Simulation summary

At the DFT (r2SCAN) level, Ti7In5 [#12] shows a (ρλ)_max (worst transport axis) of 58.3 ×10⁻¹⁶ Ω m².
At the DFT (r2SCAN) level, Au5In3 [#65] shows a (ρλ)_max (worst transport axis) of 11.5 ×10⁻¹⁶ Ω m².
According to DFT (r2SCAN), Ag4CuTe3Se8 [#12] has a (ρλ)_max (worst transport axis) of 33.2 ×10⁻¹⁶ Ω m².
According to DFT (r2SCAN), Sr3Cu4Zn2 [#12] has a (ρλ)_max (worst transport axis) of 33.3 ×10⁻¹⁶ Ω m².
At the DFT (r2SCAN) level, PdPt2P [#63] shows a (ρλ)_max (worst transport axis) of 20.0 ×10⁻¹⁶ Ω m².
At the DFT (r2SCAN) level, LaRh2B2N [#139] shows a (ρλ)_max (worst transport axis) of 22.3 ×10⁻¹⁶ Ω m².
According to DFT (r2SCAN), SrCuGa4 [Cmcm] has a (ρλ)_max (worst transport axis) of 18.1 ×10⁻¹⁶ Ω m².
According to r2SCAN+rVV10, Sc3Bi2Sb [#71] has a (ρλ)_max (worst transport axis) of 51.3 ×10⁻¹⁶ Ω m².
According to DFT (r2SCAN), MgV4Rh5 [P4/mmm] has a (ρλ)_max (worst transport axis) of 14.8 ×10⁻¹⁶ Ω m².
According to DFT (r2SCAN), SrGa2Al4 [#65] has a (ρλ)_max (worst transport axis) of 14.5 ×10⁻¹⁶ Ω m².
At the DFT (r2SCAN) level, Sc2AuZn2 [#8] shows a (ρλ)_max (worst transport axis) of 33.1 ×10⁻¹⁶ Ω m².
According to DFT (r2SCAN), CaPdCuGe2 [#119] has a (ρλ)_max (worst transport axis) of 12.4 ×10⁻¹⁶ Ω m².
According to DFT (r2SCAN), MgNbZnIn [#47] has a (ρλ)_max (worst transport axis) of 21.7 ×10⁻¹⁶ Ω m².
At the DFT (r2SCAN) level, YWFe11 [#44] shows a (ρλ)_max (worst transport axis) of 23.0 ×10⁻¹⁶ Ω m² and a transport spin polarisation of 28 %.
At the DFT (r2SCAN) level, Pd3Au2Zn2 [#166] shows a (ρλ)_max (worst transport axis) of 15.4 ×10⁻¹⁶ Ω m².
At the DFT (r2SCAN) level, ScZnSn [#194] shows a (ρλ)_max (worst transport axis) of 60.2 ×10⁻¹⁶ Ω m².
At the r2SCAN+rVV10 level, YCu2Te3 [#12] shows a (ρλ)_max (worst transport axis) of 75.1 ×10⁻¹⁶ Ω m².
At the DFT (r2SCAN) level, Ti3Ta3Sn2 [#155] shows a (ρλ)_max (worst transport axis) of 12.8 ×10⁻¹⁶ Ω m² and a transport spin polarisation of 18 %.
According to DFT (r2SCAN), VWCo6 [#187] has a (ρλ)_max (worst transport axis) of 34.5 ×10⁻¹⁶ Ω m² and a transport spin polarisation of -41 %.
At the DFT (r2SCAN) level, Rb5Au2Te [#140] shows a (ρλ)_max (worst transport axis) of 120 ×10⁻¹⁶ Ω m².
According to DFT (r2SCAN), La5PdZn4 [#123] has a (ρλ)_max (worst transport axis) of 23.4 ×10⁻¹⁶ Ω m².
According to DFT (r2SCAN), LaIrSn2 [#63] has a (ρλ)_max (worst transport axis) of 56.8 ×10⁻¹⁶ Ω m².
At the DFT (r2SCAN) level, MgCoIr [#74] shows a (ρλ)_max (worst transport axis) of 17.3 ×10⁻¹⁶ Ω m².
According to r2SCAN+rVV10, NdYbSe3 [#63] has a (ρλ)_max (worst transport axis) of 364 ×10⁻¹⁶ Ω m².
At the DFT (r2SCAN) level, Sc3Ni8Zn [#160] shows a (ρλ)_max (worst transport axis) of 14.5 ×10⁻¹⁶ Ω m².
According to DFT (r2SCAN), La2ScNi9 [#166] has a (ρλ)_max (worst transport axis) of 35.4 ×10⁻¹⁶ Ω m².
At the DFT (r2SCAN) level, ZnGaAl14 [#38] shows a (ρλ)_max (worst transport axis) of 7.44 ×10⁻¹⁶ Ω m².
According to DFT (r2SCAN), Hf10RuSb5 [#97] has a (ρλ)_max (worst transport axis) of 59.6 ×10⁻¹⁶ Ω m².
According to DFT (r2SCAN), Au2SnSb [#47] has a (ρλ)_max (worst transport axis) of 8.52 ×10⁻¹⁶ Ω m².
According to DFT (r2SCAN), CaPdAl [Pbcm] has a (ρλ)_max (worst transport axis) of 43.6 ×10⁻¹⁶ Ω m².
At the DFT (r2SCAN) level, Ti2CuIn [P4/mmm] shows a (ρλ)_max (worst transport axis) of 28.1 ×10⁻¹⁶ Ω m².
According to DFT (r2SCAN), Ta6W2Mo [#12] has a (ρλ)_max (worst transport axis) of 10.4 ×10⁻¹⁶ Ω m².